PBEsol ΔSCF on r²SCAN+rVV10 geometries predicts that a surface O atom (bonded to H and Si, and to Ta of the adsorbate; level with the adsorbate-free surface's top heavy atom) beside the adsorbed product of the step O-TaCl4* + AlMe3 → O-TaMeCl3* + AlMe2Cl (earlier: TaCl5 binds at O-H and loses Cl as HCl) on hydroxylated α-cristobalite SiO2(101) (single silanols, 4.9 OH/nm²) (at a coverage of 0.61/nm²) (remark: its lab check passed, but had no case like this; the product may have lower forms) has a core-level O 1s binding energy (from the vacuum level of the adsorbate-free surface, calibrated to one measured line) of 539.03 eV and a core-level O 1s binding-energy shift (relative to the substrate's own line) of 1.09 eV.